DFT results

rev-vdW-DF2//r2SCAN+rVV10 predicts that the reaction RuO4 → RuO3* + O* at a full inhibitor layer of acetylacetone (enol) (bound by Hacac → C5H7O2* + ½ H2; 2.5 per nm²) on clean (0001) facet of Ru (1.57 nm² cell) (remark: not checked against measurements; the inhibitors move aside, over an unknown barrier) has a transition-state energy (relative to the separated reactants) of -2.77 eV, a shift of the transition-state energy by the inhibitor (inhibited less uninhibited surface, each at its best site) of 1.76 eV and a reaction energy (from the separated reactants to the adsorbed products) of -3.83 eV.
optB88-vdW//r2SCAN+rVV10 predicts that the reaction O-H* + RuO4 → O-RuO3(OH)* at a full inhibitor layer of 2,2,6,6-tetramethyl-3,5-heptanedione (enol) (bound by Hthd + OH* → C11H19O2* + H2O; 1.4 per nm²), less one molecule per cell, on a-SiO2 slab with 4.1 surface OH per nm² (1.45 nm² cell) (remark: not checked against measurements; one patch of a glass that a learned potential made; the slab has a lower form) has a transition-state energy (relative to the separated reactants) of 0.62 eV, an activation barrier (from the adsorbed state) of 1.26 eV, a shift of the transition-state energy by the inhibitor (inhibited less uninhibited surface, each at its best site) of 0.08 eV and a reaction energy (from the separated reactants to the adsorbed products) of 0.45 eV.